Computed values

## InAl2P3 (P3m1)
r²SCAN results
shear modulus (Hill average): 45.03 GPa
Young's modulus (Hill average): 114.3 GPa
elastic constant C11: 151.3 GPa
elastic constant C12: 53.09 GPa
elastic constant C13: 42.81 GPa